Calculated properties

Within r2SCAN, MgMn3SeSTe2 [#6] (remark: not the ground state) is found to have a calculated band gap of 0.82 eV.